Calculated properties

AlCdAsSe (Pca2_1, No. 29), (010) face; DFT (r2SCAN); ionization potential 5.51 eV
ScZr4Se8 (R-3m); DFT (r2SCAN); density 5.51 g/cm³; energy above competing phases 2 meV/atom; cohesive energy 5.27 eV/atom; states at Fermi level 0.38 per eV per atom
Ga2BaSiS6 (P1, No. 1); r²SCANh; volume 23.2 Å³/atom
Fe3MnO5 (Cmcm, No. 63); Boltzmann equation in r²SCAN+U (remark: without scattering by spins); ratio of the best direction's lattice thermal conductivity to the worst's at 300 K by the Boltzmann equation in r2SCAN+U 1.86; lattice thermal conductivity in its worst direction at 300 K by the Boltzmann equation in r2SCAN+U 3.74 W/(m K); mean lattice thermal conductivity in r2SCAN+U at 300 K 5.15 W/(m K)
Ti3Co4Cu (R-3m), (01-18) surface; DFT (r2SCAN); surface energy 2.35 J/m2
Zr4BN3 (Pm-3m, No. 221); DFT (PBEsol); resistivity at 300 K of a square wire 8 nm wide 31.8 μΩ cm
BeAg2SiTe4 (I-4, No. 82), (101) face; r²SCAN+rVV10; surface energy 0.45 J/m2
AuRb2I4 (Cmmm, No. 65); DFT (r2SCAN); formation energy -1.00 eV/atom
Al2Zn3Se6 (C2, No. 5); r²SCAN+rVV10; magnetic moment 0.00 μB/atom
ZnSiAsP (I2_12_12_1, No. 24); DFT (r2SCAN); volume 20.1 Å³/atom
Ga2GeS (I-42d, No. 122), (102) face; r²SCAN+rVV10; surface energy 0.85 J/m2
Bi2Cd2Na (P4/nmm, No. 129); r²SCAN+rVV10; volume 31.3 Å³/atom
CrMgO4 (Cmcm, No. 63), temperature: 300; hybrid DFT (HSE06); lattice thermal conductivity along c at 300 K by the Boltzmann equation in HSE06 5.57 W/(m K)
AlCdSbS (Pca2_1, No. 29); DFT (r2SCAN); shear modulus 24 GPa; Young's modulus 63 GPa
Ga3RuZr2 (Cm, No. 8); DFT (r2SCAN); theoretical band gap 0.00 eV
MnNaK2O4 (P2_1/m, No. 11); r²SCAN+U; shear modulus 17 GPa; Young's modulus 45 GPa
WBe4O7 (F-43m, No. 216); DFT (r2SCAN); lattice thermal conductivity in its best direction at 300 K by the Boltzmann equation in r2SCAN 41.99 W/(m K)
AlSc3C4 (Immm, No. 71); DFT (r2SCAN); volume 11.6 Å³/atom
tetragonal Mn2Sb (P4/nmm); DFT (r2SCAN); density 6.77 g/cm³; energy above competing phases -1 meV/atom; cohesive energy 3.16 eV/atom; states at Fermi level 0.51 per eV per atom [observed: density 7 g/cm³ (tetragonal, 298 K)]
V3AlO9 (C2/c, No. 15); r²SCAN+U; formation energy -2.52 eV/atom
Bi3Sc4Se (Cmmm, No. 65); DFT (r2SCAN); width of the hyperbolic range of photon energy 0.00 eV; chroma C* 2; lightness L* 70; redness a* 0.00; yellowness b* -2; least plasma energy over polarisations 3.13 eV
SnIn2ZnO6 (Ibca, No. 73), temperature: 300; Boltzmann equation in r²SCAN; mean lattice thermal conductivity in r2SCAN at 300 K 5.38 W/(m K); lattice thermal conductivity in its worst direction at 300 K by the Boltzmann equation in r2SCAN 5.34 W/(m K); ratio of the best direction's lattice thermal conductivity to the worst's at 300 K by the Boltzmann equation in r2SCAN 1.02; mean width of the phonons, as a share of their frequency, at 300 K by the Boltzmann equation in r2SCAN 2.87 %; share of the lattice thermal conductivity that is tunnelling between modes at 300 K by the Boltzmann equation in r2SCAN 14.47 %
Ti2MgO4 (Cmcm, No. 63); r²SCAN+rVV10; bulk modulus 212 GPa
Cu4(SO4)Te (P213); DFT (r2SCAN); volume 13.7 Å³/atom
ZrSc8N6 (R-3, No. 148); isotropic Eliashberg theory in r²SCAN; superconducting temperature by isotropic Eliashberg theory in r2SCAN, with any correction for spin-orbit coupling 0.0 K
Ga2Cu2TeS3 (C2, No. 5); Boltzmann equation in r²SCAN; share of the lattice thermal conductivity that is tunnelling between modes at 300 K by the Boltzmann equation in r2SCAN 1.47 %; ratio of the best direction's lattice thermal conductivity to the worst's at 300 K by the Boltzmann equation in r2SCAN 1.24; lattice thermal conductivity in its worst direction at 300 K by the Boltzmann equation in r2SCAN 6.93 W/(m K); mean width of the phonons, as a share of their frequency, at 300 K by the Boltzmann equation in r2SCAN 2.68 %; mean lattice thermal conductivity in r2SCAN at 300 K 7.91 W/(m K)
CdYCsSe3 (Cmcm, No. 63); r²SCAN+rVV10; formation energy -1.61 eV/atom
CuYTe2 (P2/m, No. 10); DFT (r2SCAN); magnetic moment 0.00 μB/atom
PtZnMgO4 (P4_122, No. 91), temperature: 300, grain: 20; Boltzmann equation in r²SCAN; mean lattice thermal conductivity at 300 K by the Boltzmann equation in r2SCAN 31.10 W/(m K); lattice thermal conductivity in its worst direction at 300 K by the Boltzmann equation in r2SCAN 29.82 W/(m K); ratio of the best direction's lattice thermal conductivity to the worst's at 300 K by the Boltzmann equation in r2SCAN 1.13; mean width of the phonons, as a share of their frequency, at 300 K by the Boltzmann equation in r2SCAN 0.72 %; share of the lattice thermal conductivity that is tunnelling between modes at 300 K by the Boltzmann equation in r2SCAN 0.97 %; mean lattice thermal conductivity in r2SCAN at 300 K in grains of 20 nm 3.87 W/(m K)
Sr4Cu2O7 (Cmmm); DD-r²SCANH with spin-orbit coupling; excess of the least direct gap over the band gap by DD-r2SCANH 0.16 eV
SnHgAg2Te3S (Cm, No. 8), (001) face; r²SCAN+rVV10; surface energy 0.33 J/m2
RuRhGa2 (Fm-3m); DFT (r2SCAN); shear modulus 107 GPa; Young's modulus 277 GPa